DFT results

TaVMo2O11 in R3m, sheet, 1 layer
functional: TASK
remark: doubtful
E_vac − E_CBM: 7.2 eV

monoclinic ordered AlP₀.₄As₀.₄Sb₀.₂(010) surface in Cm, #8, t_film = 6.0 Å
functional: HSE
E_vac − E_CBM: 4.9 eV

orthorhombic ordered BiSbS₁.₅Se₁.₅ in Pmc2₁, #26, isolated sheet, number of layers: 2
functional: rVV10
remark: doubtful
E_vac − E_CBM: 4.7 eV

HBiSe2O6 in Cmc21, sheet, 3 layers
functional: HSE06+D3(BJ)
remark: doubtful
E_vac − E_CBM: 2.5 eV